DFT results

Crystal & Symmetry & Case & Functional & Remark & Result & expt. \\
\hline
tetragonal AlRu$_{3}$Ta$_{4}$(110) slab & P4/mmm & 4.2 Å thick film & PBEsol & - & work function Φ 4.35 eV & - \\
NiSe & P-3m1 & sheet, 4 layers & r²SCAN & - & work function Φ 4.81 eV & - \\
Ni3Sn-type InNi$_{3}$ & - & As substituting for In (As$_{\mathrm{In}}$), 1 of 6 replaced & PBEsol & - & a-axis lattice constant 5.218 Å; c 4.153 Å; average bond length at the dopant site (12 nearest neighbors) 2.548 Å; per-atom volume change ΔV/V$_{0}$ -2.087 % & - \\
pyrochlore Nb$_{2}$Ca$_{2}$O$_{7}$ & - & - & HSE06 & - & computed largest energy gap near the Fermi level 2.916 eV; computed E$_{gap}$ (HOMO-LUMO) 2.916 eV & Nb2Ca2O7 (phase not stated): band gap = 4.3 eV (powder) \\
cubic MnV$_{3}$ & Pm$\bar{3}$n & neutral Mn-site vacancy (v$_{\mathrm{Mn}}$), 32-atom simulation cell, V-rich chemical potentials & r²SCAN & - & energy of formation 2.70 eV & - \\
hexagonal Zr$_{4}$GeC$_{2}$S(11$\bar{2}$0) slab & P$\bar{6}$m2 & 5.0 Å thick film & PBEsol & - & computed electronic band gap 0.00 eV & - \\
hexagonal Mn$_{6}$Ge$_{2}$P & P$\bar{6}$2m & - & r²SCAN & - & computed electronic band gap 0.00 eV & - \\
Ba2CaRuFe2O9 & P-3m1 & - & OFR2 & - & computed electronic band gap 0.00 eV & - \\
triclinic ReMo$_{3}$S$_{6}$Te$_{2}$ & P1 & As substituting for S (As$_{\mathrm{S}}$) (site 6 of 6), 1 of 12 replaced & vdW-DF-cx & doubtful: it includes the strain energy of another functional's geometry & substitutional energy 1.03 eV & - \\
cubic PtSrBa(110) slab & F$\bar{4}$3m & 15.8 Å thick film & r²SCAN & - & surface energy γ 0.49 J/m2 & - \\
tetragonal HgAg$_{2}$I$_{4}$ & - & neutral Hg-site vacancy (V$_{\mathrm{Hg}}$), 35-atom supercell, elemental reference states & LDA & doubtful: it includes the strain energy of another functional's geometry & energy of formation 2.26 eV & - \\
VZn2CdGa3 & C2/m & - & PBEsol & doubtful: the cell and its end members may not have kept one structure & energy relative to the composition-weighted average of VZn$_{3}$Ga$_{3}$ and VCd$_{3}$Ga$_{3}$ in their R$\bar{3}$m forms 14.22 meV/atom & - \\